Simulation summary

compound  symmetry  theory  remark  energy of mixing from Co2NiAl3 and Co2NiIn3 in the P4/mmm structure [meV/atom]
Co₄Ni₂Al₃In₃  #139  BLYP  doubtful: it includes the strain energy of another functional's geometry  92.41
Co₄Ni₂AlIn₅  #139  BEEF-vdW  doubtful: the cell and its end members may not have kept one structure  40.12